Simulation summary

formula	case	theory	remark	lowest segregation energy E_seg,min with respect to the most stable solute site in bulk Rh (negative if bound) [eV]
phosphorus at the Σ5 [001](210) symmetrical tilt grain boundary in fcc rhodium	1.24 solute atoms per nm²	r2SCAN	this method missed its lab check	-1.89